{"compound": "ZrO2", "space_group": "Pca21", "system": "Ar_i", "method": "r²SCAN", "Ar–Zr nearest-neighbour bond length for charge +4 [angstrom]": 2.49, "Ar–O nearest-neighbour bond length for charge -1 [angstrom]": 2.43}